Computed values

## B4CoMo in Pmma
DFT (r2SCAN) results
magnetic moment: 0.0 μ_B/atom

## SrPb2AcO6 in Imm2
DFT-PBE results
magnetic moment: 0.0 μ_B/atom